Simulation summary

- a single V adatom on Zn(0001): r2SCAN+rVV10 distance to the closest Zn atom at the transition state for the easiest surface hop 2.57 Å, height above the topmost atom of the clean surface at the saddle point of the lowest-barrier hop 1.94 Å, QTAIM (Bader) charge at the saddle point of the lowest-barrier hop 0.45 e, unsigned Hirshfeld spin moment of the adatom in the transition state for the easiest hop 3.82 Bohr magnetons